Calculated properties

We ran LAK on r2SCAN geometries on a Ga atom (bonded to 4 O; 2.73 Å from the defect) at an O vacancy holding one H (charge -1; as H on metal; the missing O was bonded to 3 Ga; nearest metals Ga at 1.7 Å, Ga at 2.0 Å, Ga at 2.2 Å, Ga at 3.0 Å and Zn at 3.3 Å) in amorphous InGaZnO4 quenched at 3 K/ps (remark: such values missed their lab check; a learned potential made the glass; metals trap two of the electrons, and in HSE06 such forms are almost never as stable as charge +1) and found that its C_Q (e²qQ/h) of ⁷¹Ga is 24.0 MHz.
When a Ga atom (bonded to 4 O; 3.72 Å from the defect) at interstitial H (charge -1; as H on metal; nearest metals Ga at 1.8 Å, In at 2.1 Å, In at 2.4 Å, In at 3.3 Å and Ga at 3.5 Å) in amorphous InGaO_x (In/Ga = 1/2) is calculated with r2SCAN (remark: such values missed their lab check; a learned potential made the glass; usually not the lowest form at this charge; includes a lasting rearrangement of the glass), the C_Q (e²qQ/h) of ⁷¹Ga is 22.8 MHz and the EFG tensor asymmetry is 0.47.
When a Ga atom (bonded to 4 O; 2.45 Å from the defect) at interstitial H (charge -1; as a hydroxyl; nearest metals Ga at 2.4 Å, Ga at 2.5 Å, In at 2.6 Å, Ga at 2.8 Å and In at 3.2 Å) in a-In–Ga–Zn–O with cation ratio In:Ga:Zn = 2:3:1 is calculated with HSE06 on r2SCAN geometries (remark: such values missed their lab check; a learned potential made the glass; the structure isn't a minimum in HSE06; metals trap two of the electrons, and in HSE06 such forms are almost never as stable as charge +1), the C_Q (e²qQ/h) of ⁷¹Ga is 20.5 MHz.
When a Ga atom (neighbours O at 1.82, 1.83, 1.98, 2.01 and 2.22 Å; nearest metal Ga at 2.82 Å; 2.66 Å from the defect) at an O vacancy (charge +2; the missing O was bonded to 3 Ga; nearest metals Ga at 2.4 Å, Ga at 2.7 Å, Ga at 2.8 Å, Ga at 3.0 Å and Ga at 3.0 Å) in amorphous Ga2O3 (a-Ga2O3) is calculated with LAK on r2SCAN geometries (remark: such values missed their lab check; a learned potential made the glass), the C_Q (e²qQ/h) of ⁷¹Ga is -34.8 MHz and the EFG tensor asymmetry is 0.63.
When a Ga atom (bonded to 4 O; 3.29 Å from the defect) at interstitial H (charge -1; as H on metal; nearest metals Ga at 1.6 Å, Ga at 2.3 Å, Ga at 2.4 Å, Ga at 2.8 Å and Ga at 3.0 Å) in amorphous In-Ga oxide (In:Ga = 1:5) is calculated with r2SCAN (remark: such values missed their lab check; a learned potential made the glass; usually not the lowest form at this charge), the C_Q (e²qQ/h) of ⁷¹Ga is 24.7 MHz and the EFG tensor asymmetry is 0.73.
When a Ga atom (with a share of the trapped electrons; neighbours O at 1.88, 1.91 and 1.92 Å; nearest metal Zn at 2.56 Å; 1.56 Å from the defect) at an O vacancy (charge 0; the missing O was bonded to 1 Ga and 3 Zn; nearest metals Zn at 1.4 Å, Ga at 1.6 Å, Zn at 2.4 Å, Zn at 2.6 Å and Zn at 3.3 Å) in a-In–Ga–Zn–O with cation ratio In:Ga:Zn = 1:3:6 is calculated with r2SCAN (remark: such values missed their lab check; a learned potential made the glass; includes a lasting rearrangement of the glass), the C_Q (e²qQ/h) of ⁷¹Ga is -18.8 MHz and the EFG tensor asymmetry is 0.29.
When a Ga atom (bonded to 4 O; 3.32 Å from the defect) at interstitial H (charge -1; as a hydroxyl; nearest metals Ga at 2.4 Å, Ga at 2.7 Å, In at 2.8 Å, In at 3.0 Å and Ga at 3.1 Å) in amorphous In-Ga-Zn oxide (In:Ga:Zn = 1:4:1) is calculated with HSE06 on r2SCAN geometries (remark: such values missed their lab check; a learned potential made the glass; metals trap two of the electrons, and in HSE06 such forms are almost never as stable as charge +1; the sign means little, as η is near 1), the C_Q (e²qQ/h) of ⁷¹Ga is -26.2 MHz.
When a Ga atom (bonded to 5 O; 3.26 Å from the defect) at an O vacancy with one H 6.8 Å away (charge +1; as H on metal; the missing O was bonded to 2 In, 1 Ga and 1 Zn; the metals nearest to the vacant site are Zn at 1.9 Å, In at 1.9 Å, Ga at 2.3 Å, In at 2.5 Å and In at 3.4 Å) in a-In–Ga–Zn–O with cation ratio In:Ga:Zn = 3:2:1 is calculated with r2SCAN (remark: such values missed their lab check; a learned potential made the glass; includes a lasting rearrangement of the glass), the C_Q (e²qQ/h) of ⁷¹Ga is 9.6 MHz and the EFG tensor asymmetry is 0.45.
We ran LAK on r2SCAN geometries on a Ga atom (bonded to 4 O; 3.61 Å from the defect) at an O vacancy (charge +2; the missing O was bonded to 4 Ga; nearest metals Ga at 2.0 Å, Ga at 2.1 Å, Ga at 2.3 Å, Ga at 2.4 Å and Ga at 3.6 Å) in amorphous GaZnO_x (Ga/Zn = 5/1) (remark: such values missed their lab check; a learned potential made the glass; the sign means little, as η is near 1) and found that its C_Q (e²qQ/h) of ⁷¹Ga is 18.8 MHz.
When a Ga atom (bonded to 4 O at 1.83 to 1.93 Å) in amorphous In-Ga oxide (In:Ga = 3:1) (defect-free, quenched sample 6) is calculated with r2SCAN with semicore states (remark: such values missed their lab check; a learned potential made the glass), the C_Q (e²qQ/h) of ⁷¹Ga is -12.3 MHz.
When a Ga atom (bonded to 5 O; to 4 O without the defect; 2.37 Å from the defect) at interstitial H (charge +1; as a hydroxyl; nearest metals Ga at 2.4 Å, Zn at 2.6 Å, In at 3.0 Å, Ga at 3.1 Å and Zn at 3.3 Å) in a-In–Ga–Zn–O with cation ratio In:Ga:Zn = 1:3:2 is calculated with r2SCAN (remark: such values missed their lab check; a learned potential made the glass; the sign means little, as η is near 1), the C_Q (e²qQ/h) of ⁷¹Ga is 13.4 MHz and the EFG tensor asymmetry is 0.98.
When a Ga atom (bonded to 4 O at 1.82 to 1.90 Å) (the lower in coupling of 2 such) in a-In–Ga–Zn–O with cation ratio In:Ga:Zn = 2:1:3 (defect-free, quenched sample 7) is calculated with LAK on r2SCAN geometries (remark: such values missed their lab check; a learned potential made the glass), the C_Q (e²qQ/h) of ⁷¹Ga is -14.4 MHz.
When a Ga atom (bonded to 4 O; 3.12 Å from the defect) at interstitial H (charge -1; as a hydroxyl; nearest metals Ga at 2.4 Å, Ga at 2.6 Å, Ga at 2.9 Å, Zn at 3.0 Å and Ga at 3.1 Å) in amorphous GaZnO_x (Ga/Zn = 2/1) is calculated with LAK on r2SCAN geometries (remark: such values missed their lab check; a learned potential made the glass; metals trap two of the electrons; the sign means little, as η is near 1), the C_Q (e²qQ/h) of ⁷¹Ga is 15.6 MHz.
When a Ga atom (bonded to 5 O; 3.47 Å from the defect) at interstitial H (charge -1; as a hydroxyl; nearest metals Zn at 2.3 Å, In at 2.4 Å, In at 2.5 Å, In at 3.0 Å and In at 3.2 Å) in a-In–Ga–Zn–O with cation ratio In:Ga:Zn = 3:1:1 is calculated with LAK on r2SCAN geometries (remark: such values missed their lab check; a learned potential made the glass; it may ionize in a larger cell; metals trap two of the electrons, and in HSE06 such forms are almost never as stable as charge +1), the C_Q (e²qQ/h) of ⁷¹Ga is 21.1 MHz.
When a Ga atom (bonded to 5 O; 3.66 Å from the defect) at interstitial H (charge +1; as a hydroxyl; nearest metals In at 2.7 Å, In at 2.7 Å, In at 2.7 Å, In at 3.2 Å and In at 3.2 Å) in a-In–Ga–Zn–O with cation ratio In:Ga:Zn = 10:1:1 is calculated with HSE06 on r2SCAN geometries (remark: such values missed their lab check; a learned potential made the glass; the structure isn't a minimum in HSE06; the sign means little, as η is near 1), the C_Q (e²qQ/h) of ⁷¹Ga is -16.3 MHz.
We ran LAK on r2SCAN geometries on a Ga atom (bonded to 4 O; 3.14 Å from the defect) at interstitial H (charge -1; as H on metal; nearest metals Ga at 1.6 Å, Zn at 1.7 Å, Zn at 2.8 Å, Ga at 3.1 Å and Zn at 3.4 Å) in amorphous GaZnO_x (Ga/Zn = 1/2) (remark: such values missed their lab check; a learned potential made the glass; usually not the lowest form at this charge; includes a lasting rearrangement of the glass) and found that its C_Q (e²qQ/h) of ⁷¹Ga is 19.5 MHz.
We ran LAK on r2SCAN geometries on a Ga atom (bonded to 5 O; to 4 O without the defect; 3.74 Å from the defect) at an O vacancy with one H 2.8 Å away (charge -1; as H on metal; the missing O was bonded to 1 Ga and 2 Zn; the metals nearest to the vacant site are Zn at 1.5 Å, Ga at 1.6 Å, Zn at 1.9 Å, Zn at 3.2 Å and Zn at 3.5 Å) in amorphous Ga-Zn oxide (Ga:Zn = 1:5) (remark: such values missed their lab check; a learned potential made the glass; metals trap two of the electrons, and in HSE06 such forms are almost never as stable as charge +1; the sign means little, as η is near 1) and found that its C_Q (e²qQ/h) of ⁷¹Ga is -7.8 MHz.
When a Ga atom (bonded to 4 O; 3.15 Å from the defect) at an O vacancy (charge +2; the missing O was bonded to 1 Ga and 2 Zn; nearest metals Ga at 2.3 Å, Zn at 2.4 Å, Zn at 2.9 Å, Ga at 2.9 Å and Ga at 3.1 Å) in amorphous GaZnO_x (Ga/Zn = 1/1) is calculated with HSE06 on r2SCAN geometries (remark: such values missed their lab check; a learned potential made the glass), the C_Q (e²qQ/h) of ⁷¹Ga is 8.0 MHz.